Computed values

crystal, symmetry, system, method, remark, result
polar o-phase (Pca21) Hf0.5Zr0.5O2 (011) film with 8 layers of metal ions and vacuum on both sides, -, "polar axis c, Hf and Zr in alternate planes, at -1.5% biaxial strain, bare, faces named by its polarization as cut", r2SCAN+rVV10, "not checked against measurements; the film left that phase as it relaxed, and what it became depends on the search", excess stress per surface in the direction of the 5.17 Å cell edge (positive values tensile) -3.53 N/m; excess stress per surface transverse to the 5.17 Å cell edge (positive values tensile) 10.66 N/m; absolute excess shear stress per surface along the 5.17 Å lattice vector 0.22 N/m
ZrF4(100) in the β phase, -, "top Zr atom (originally bonded to 6 F) carrying 2 NH3, surface area of 1.54 nm² per cell", r2SCAN+rVV10, -, "Bader charge of the Zr atom 2.84 e; total ligand charge by Bader partitioning 0.27 e; outward displacement of the Zr atom 0.17 Å; shortest zirconium–surface bond length 2.09 Å; Nb(Zr–surface), remaining 5"
bixbyite In2O3, Ia-3, "vacancy of O, charge +1, spin 1/2, about C1 symmetry, nucleus: O with 4 In at 2.15 to 2.28 Å, 2.15 Å from the atom with the most spin", HSE06, "probably depends on the cell's size; the sign means little, as η is near 1", ¹⁷O quadrupolar coupling constant CQ -1.45 MHz; electric field gradient asymmetry parameter 0.91
W(110)/a-SiO2/W(110) stack with 1.8 × 10¹⁴ cm⁻² of additional O, -, -, HSE06, one small model of the interface, Bader electrons gained by the electrode per unit interface area -5.11 per nm²
OH-terminated α-cristobalite SiO2(101) with 4.9 single Si-OH groups per nm², -, "gain peak (mostly the O-H stretch of OH bonded to Hf) in the infrared difference spectrum (after less before, reacting groups only, field normal to the surface, 20 cm-1 line width) of the step Hf-O-H* + HfCl4 → Hf-O-HfCl3* + HCl (earlier: HfCl4 binds at O-H and loses Cl as HCl, then H2O replaces the grafted group's Cl with OH, releasing HCl (three times)), in-plane cell area of 1.6 nm²", r2SCAN+rVV10, not checked against measurements; the product may have lower forms, "increase in IIR per cell, reported as one line of the same peak amplitude 35 km/mol"
monoclinic hafnia, -, "Hf-site Ir (Ir_Hf), total magnetic moment 0 μB for q = +1 and 1 μB for q = 0", r2SCAN + one-dimensional multiphonon theory with HSE06 coupling, "the spin is unsure; a lower electronic state was found; from an extrapolated curve; other routes probably dominate; such values missed their lab check badly, and real capture can be far faster", electron capture cross section by direct multiphonon emission at 300 K for the defect in charge state +1 2.4e-24 cm²
non-crystalline In-Ga oxide of metal composition In:Ga = 1:1, -, "Ga atom (bonded to 5 O at 1.82 to 2.31 Å), pristine structure from quench run 2", LAK on r2SCAN geometries, such values missed their lab check; a learned potential made the glass, ⁷¹Ga quadrupolar coupling constant C_Q -24.6 MHz
dissociative electron attachment to gas-phase WSF3 yielding S⁻ and WF3, -, -, PBE0-D3(BJ)//ωB97X-D3(BJ), not checked against measurements; a ground state's spin is unsure, thermochemical threshold at 0 K 2.84 eV
non-crystalline In–Ga–Zn oxide with [In]:[Ga]:[Zn] = 1:3:6, -, "O atom (bonded to 1 In, 1 Ga and 2 Zn; 2.84 Å from the defect) at an O vacancy holding one H (charge -1; as H on metal; the missing O was bonded to 1 In, 1 Ga and 2 Zn; nearest metals Ga at 1.9 Å, Zn at 2.0 Å, Zn at 2.3 Å, In at 2.9 Å and Zn at 3.5 Å)", LAK on r2SCAN geometries, "such values missed their lab check; a learned potential made the glass; it may ionize in a larger cell; metals trap two of the electrons, and in HSE06 such forms are almost never as stable as charge +1", ¹⁷O quadrupolar coupling constant C_Q -1.71 MHz
non-crystalline In–Ga–Zn oxide with [In]:[Ga]:[Zn] = 2:3:1, -, "O atom (bonded to 2 Ga and 1 Zn; 2.74 Å from the defect) at an O vacancy (charge 0; the missing O was bonded to 1 In and 2 Ga; nearest metals In at 1.4 Å, Ga at 2.0 Å, Ga at 2.5 Å, Zn at 3.5 Å and Ga at 3.5 Å)", r²SCAN, not checked against measurements; a learned potential made the glass; with the core hole its sign may differ, "initial-state O 1s core-level binding energy shift relative to the O average in the defect-free film -0.23 eV; O 1s binding energy shift in the initial-state approximation, relative to the same atom without the defect 0.34 eV"
clean (111) facet of Cu, -, "reaction Mo(MeCp)(CO)2(NO) → Mo(MeCp)(CO)(NO)* + CO* (Mo(MeCp)(CO)2(NO) = dicarbonyl(methylcyclopentadienyl)(nitrosyl)molybdenum), A = 0.88 nm² per cell", r2SCAN+rVV10, not checked against measurements, "ΔE, separated reactants → adsorbed products -1.84 eV"
the gas-phase dissociative ionization e⁻ + CF2CFCF2 → CF2CFCF⁺ + F + 2 e⁻, -, parent molecule: pentafluoroallyl radical, r2SCAN-D4//ωB97X-D3(BJ), not checked against measurements, thermochemical threshold at 0 K 13.29 eV
3C-silicon carbide, F-43m, "C-site Co (Co_C), q = +1, off-site relaxation to a geometry resembling Co_i + neighboring vacancy, w/o free-carrier scattering", r2SCAN + T-matrix and Boltzmann transport, this method missed its lab check on dopants that give free carriers; the defect's scattering is probably a little low; may not be converged in the phonon mesh, "lattice thermal conductivity at 300 K for a defect concentration of 1 × 10¹⁷ cm⁻³ 502 W m⁻¹ K⁻¹; lattice thermal conductivity at 300 K for a defect concentration of 1 × 10¹⁸ cm⁻³ 482 W m⁻¹ K⁻¹; kL (300 K, defect conc. 1e19 cm⁻³) 372 W m⁻¹ K⁻¹; lattice contribution to the thermal conductivity at 300 K with 1 × 10²⁰ defects per cm³ 167 W m⁻¹ K⁻¹"
Si, Fd-3m, "Te on Si's site at the 30° Shockley partial, Burgers vector 1/6⟨112⟩, line along ⟨110⟩, glide plane (111), core structure: glide set, with its core atoms paired along the line, one defect per 15.4 Å of line", r²SCAN, -, "nearest-neighbor distance of Te at the dislocation core, charge state +1 2.65 Å; Löwdin charge on Te at the dislocation core in charge state +1 0.32 e; Hirshfeld magnetic moment of Te at the dislocation core in charge state +1 0.09 Bohr magnetons; distance from the dislocation core center to the most stable site, q = +1 1.8 Å; excess Voronoi cell volume in the defect-free core at its preferred segregation site (charge state +1) 8.2 %"
oxygen vacancy near the Al2O3/Si(001) interface, -, "5.4 Å inside amorphous Al2O3 from interface 1 between Al2O3 and the upper (001) surface of Si, 4-fold Al-coordinated site", TASK, one site in one model; shallow levels aren't counted; a lower structure may be missing, thermodynamically stable charge state across the entire band gap of Si 2 e
single Ti atom on suspended single-layer 1T-HfS2 with one V_S in the top face, -, -, RPBE on r2SCAN+rVV10 geometries, not checked against measurements; may not be converged, "permeation barrier through the sheet from the upper side, relative to the adsorption site where the atom lands 1.88 eV; permeation barrier through the sheet from the lower side, relative to the adsorption site where the atom lands 2.45 eV"
monoclinic (P21/c) Hf0.5Zr0.5O2 with Ta on 3.12% of the cation sites and N on 1.56% of the anion sites, -, "stress-free, one quasi-random Zr16Hf15TaO63N cell", r2SCAN+rVV10, -, crystallographic density 8.005 g cm⁻³; effective phonon frequency of the polar modes 350 cm-1
a-InGaZnO4, -, "O atom (bonded to 1 In, 1 Ga and 1 Zn; 3.03 Å from the defect) at an O vacancy holding one H (charge +1; as H on metal; the missing O was bonded to 1 In and 3 Zn; nearest metals Zn at 1.9 Å, Zn at 2.0 Å, In at 2.0 Å, Zn at 2.8 Å and Zn at 3.3 Å)", HSE06 on r2SCAN geometries, such values missed their lab check; a learned potential made the glass; includes a lasting rearrangement of the glass, ¹⁷O quadrupolar coupling constant C_Q 4.47 MHz
clean RuAl(110), -, "surface Ru atom (bonded to H, 6 Al and 4 Ru, and to C of the adsorbate; 0.1 Å above the adsorbate-free surface's top heavy atom; one of 2 alike) beside intact adsorbed (2,4-dimethylpentadienyl)(ethylcyclopentadienyl)ruthenium, areal coverage of 1.00 per square nanometer", RPBE ΔSCF on r2SCAN+rVV10 geometries, "its lab check passed, but had no case like this; partly dissociated, with a bond stretched by over 18%; its calibration, in a metal, may not carry over", "Ru 3d5/2 binding energy (referenced to the Fermi level, calibrated to one measured line) 278.81 eV"
the aqueous cleavage of the Si-Si bond of SiH2(OH)-Si(GeH3)3 (a cluster model of SiGe) by OH⁻, -, "3 further explicit waters, etchant at 1 mol/L, associative path", r2SCAN-D4/SMD//B3LYP-D4, this method missed its lab check, largest free energy barrier at 25 °C measured from the reactants or any preceding minimum 52.7 kJ/mol; log10 of the pseudo-first-order Eyring rate constant per bond in s⁻¹ at 25 °C and 1 mol/L etchant 3.6
acac_ad + NH3_ad → Hacac_ad + NH2_ad on the (111) surface of Rh, -, "Hacac: acetylacetone (enol), acac: acetylacetonate", optB88-vdW//rev-vdW-DF2, not checked against measurements, "reaction energy relative to isolated adsorbed species, without coadsorbate interactions 0.29 eV"
the Σ13 (431)[-111] symmetric tilt grain boundary in bcc Fe, -, -, PBEsol, the same calculation in r2SCAN missed its lab check; the boundary has opposed moments, grain boundary energy 1.576 J/m²
nickel monosilicide (NiSi), Pnma, "free-standing [001] nanowire (d = 0.74 nm), 20-atom Ni10Si10 repeat unit, axial transport at 300 K", PBEsol on rescaled r2SCAN geometries, not checked against measurements; partly reconstructed from the ideal cut; very sensitive to the Fermi level, ballistic-limit conductance (chemical potential shift Δμ = -0.2 eV) 1.50 G₀; ballistic-limit conductance (chemical potential shift Δμ = -0.1 eV) 1.41 G₀; ballistic-limit conductance (chemical potential shift Δμ = +0.1 eV) 3.79 G₀; ballistic-limit conductance (chemical potential shift Δμ = +0.2 eV) 2.91 G₀
wurtzite GaN, P63mc, B on N's site, HSE06, -, "shortest B–N separation, defect charge +4 1.49 Å; distance of the B atom from the lattice site, charge +4 3.06 Å; shortest B–Ga separation, defect charge 0 2.02 Å; distance of the B atom from the lattice site, charge 0 0.06 Å; shortest B–Ga separation, defect charge -1 1.97 Å; distance of the B atom from the lattice site, charge -1 0.05 Å"
reaction MoOCl4(g) + 1/2 (CH3)3CNH2(g) → Mo(s) + 1/2 CH3CN(g) + CO(g) + 4 HCl(g), -, -, r2SCAN+rVV10//rev-vdW-DF2, "this method missed its lab check, putting depositions too far uphill", "electronic energy change of the reaction, ΔE 4.21 eV; reaction free energy at 200 °C with each gas at 1 bar 1.01 eV; reaction free energy at 300 °C with each gas at 1 bar 0.44 eV; reaction free energy at 400 °C with each gas at 1 bar -0.12 eV"
organosilicate glass (SiCOH) with two methyl groups to three Si (modelled as Si27C18O45H54), -, "reaction Si-O + H2 → Si-H + H-O of one molecule with one Si-O bond, at one 1.63 Å bond picked for a low transition state, with the attacked Si bonded to 3 O and 1 C, and the leaving O to 2 Si at an angle of 134° to the bond", PBE0-D3(BJ) on r2SCAN+rVV10 geometries, not checked against measurements; the glass is a bond-switching model, encounter complex energy relative to the infinitely separated molecule and glass 0.03 eV
Al2SiO5 (amorphous), -, "reaction Si-O + NH3 → Si-NH2 + H-O of one molecule with one Si-O bond, for one 1.57 Å Si–O bond chosen for a low-energy transition state, attacked Si bonded to 4 O, leaving O bonded to 1 Si and 1 Al with a bond angle of 147°", r2SCAN+rVV10, "barely checked against measurements; a learned potential made the glass; other bonds change too; probably about 0.2 eV too low, to judge by coupled cluster on molecules; the search is unsure in glasses with a metal; includes the molecule's move from another atom, where it may react more easily; the attacked bond doesn't fully break", reaction barrier measured from the molecule's most stable state beside the bond 1.47 eV
Hf(OiPr)4 adsorbed on bare Cu2O(111), -, "adsorbed as the whole molecule, 0.81 per square nanometre", r2SCAN+rVV10, "not checked against measurements; counts from the monomer, though the vapour can be largely dimers", "electronic adsorption energy ΔE_ads, exothermic negative -3.99 eV"
clean (0001) facet of Ru, -, "reaction HfI4 → HfI3* + I* at a full inhibitor layer of aniline (bound by aniline → C6H6N* + ½ H2; 1.9 per nm²), A = 1.57 nm² per cell", r2SCAN+rVV10, "an unconfirmed saddle; the inhibitors move aside, over an unknown barrier", net Bader charge of the reacting Ru atom at the TS 0.01 e; net Bader charge of the reacting Hf atom at the TS 1.88 e; net Bader charge of the reacting I atom at the TS -0.28 e
monoclinic zirconium dioxide, P2_1/c, "H-H pair (H_i–H_i), charge +1, spin 1/2, about C1 symmetry, nucleus: Zr with 7 O at 2.05 to 2.29 Å, 3.32 Å from the atom with the most spin", HSE06, not checked against measurements; this charge is never the stable one, CQ(⁹¹Zr) -21.9 MHz; electric field gradient asymmetry parameter 0.32
polar orthorhombic HfO2 (space group 29) with cation-site Cr at 18.8% and compensating O vacancies on 4.69% of the O sublattice, -, "cell and ions relaxed to zero stress, single Hf26Cr6O61 SQS cell", LDA, not checked against measurements, average high-frequency dielectric constant ε∞ 5.60
hafnium silicate (HfSiO4), I4_1/amd, "F-Ti pair (F_O–Ti_Hf), charge +1, Cs symmetry, local vibrational mode: the only one, mainly a stretch of Si-F, in a phonon gap", r²SCAN, -, KE(defect F)/KE(mode) 0.53; kinetic energy distribution (KED) fraction for one silicon atom 1.65 Å from the defect's fluorine 0.35; angle between the c axis and the displacement of the defect F atom 62 °